DFT results

GGA-PBEsol run on (100) tetragonal ordered Cd₀.₈Zn₀.₂Te surface (I-4, tetragonal), slab thickness = 20.2 Å finished: ionization potential = 5.16 eV
GGA-PBEsol run on SrCaZn2Sn2 (P3m1), (11-20) surface, 4.7 Å film finished: ionization potential = 3.14 eV